Simulation summary

We ran PBE on the lithium lead fluoride LiPbF<sub>3</sub> [Imma] and found that its D<sub>calc</sub> is 7.04 g/cc, its energy relative to competing phases is 46 meV/atom and its E<sub>coh</sub> per atom is 4.16 eV/atom.
We ran r²SCAN on Ba2YFe3O8 [P4/mmm] and found that its D<sub>calc</sub> is 6.07 g/cc, its energy relative to competing phases is 10 meV/atom and its E<sub>coh</sub> per atom is 5.73 eV/atom.